Computed values

Formula; Space group; System; Method; Remark; Energy of substitution [eV]
tetragonal WV2O6; P4_2/mnm, #136; Cr substituting for W (Cr_W), 1 out of 4; r²SCAN; -; -0.2
cubic Mg3N2; -; Be substituting for Mg (Be_Mg), 1 out of 24; r²SCAN; -; 0.6
tetragonal Pt2Si; I4/mmm, #139; Pb substituting for Pt (Pb_Pt), 1 out of 16; r²SCAN; -; 4.2
monoclinic MgCd3S3Se; Pm, #6; P substituting for S (P_S) (site 3 of 3), 1 out of 12; PET-OMAD-S (machine-learned potential); -; 2.1
tetragonal MgAg2SiS4; I-42m, #121; Bi substituting for Si (Bi_Si), 1 out of 4; MACE-MPA-0 (machine-learned potential); -; 2.0
rhombohedral LiLa2FeO6; R-3, #148; Ti substituting for Fe (Ti_Fe), 1 out of 4; GGA-PBEsol; not the ground state; -3.9
orthorhombic AuSn4Sb3; Pmn2_1, #31; In substituting for Sn (In_Sn) (site 1 of 3), 1 out of 16; LDA; doubtful: it includes the strain energy of another functional's geometry; 0.0
Heusler Co2MnGa; Fm-3m; In substituting for Mn, 1 in 8; GGA-PBEsol; -; 1.2
orthorhombic NbRh; Pmma, #51; Ag substituting for Nb (Ag_Nb) (site 1 of 2), 1 out of 12; r²SCAN; -; 1.2
rhombohedral TiPd4Al3; R-3m, #166; Zn substituting for Al (Zn_Al) (site 1 of 2), 1 out of 12; HSE; -; 0.5
rhombohedral Cd6ZnS4Se3; R3m, #160; P substituting for S (P_S) (site 3 of 4), 1 out of 12; GGA-PBEsol; doubtful: it relaxed to a cell whose proportions differ from the given one's by over 8%; 2.3
tetragonal Ra2ScCuO4; P4/mmm, #123; Mn substituting for Sc (Mn_Sc), 1 out of 4; GGA-PBEsol; -; 4.8